First-principles data

Crystal; Space group; Method; Theoretical least direct gap [eV]; Theoretical band gap with spin-orbit coupling [eV]; Density [g/cm³]; Energy above competing phases [meV/atom]
MgZn2Se3; Cc; HSEsol; 2.72; 2.59; 4.62; 20